Computed values

tetragonal potassium calcium antimonide KCa4Sb3 (#123); DFT-HSE06 (remark: without LO-TO splitting); highest optical phonon frequency at Γ: 212 1/cm